Calculated properties

| formula | symmetry | theory | remark | energy of mixing ΔE$_{mix}$ (reference states: Ti$_{4}$NiZn and V$_{4}$NiZn, both in space group P4/mmm) [meV per atom] |
|---|---|---|---|---|
| TiV3NiZn | I4/mmm | r²SCAN | doubtful: the cell and its end members may not have kept one structure | 57.52 |
| Ti$_{2}$V$_{2}$NiZn | I$\bar{4}$m2 | BEEF-vdW | doubtful: the cell and its end members may not have kept one structure | 77.21 |